| compound | theory | direction-averaged phonon thermal conductivity of the isotopically pure crystal at room temperature from the Boltzmann transport equation with r2SCAN [W/m-K] | four-phonon (4ph) share of scattering among the phonons responsible for heat transport at room temperature from the Peierls–Boltzmann equation in r2SCAN [%] |
|---|---|---|---|
| half-Heusler yttrium platinum antimonide | DFT-r2SCAN | 4.19 | 7 |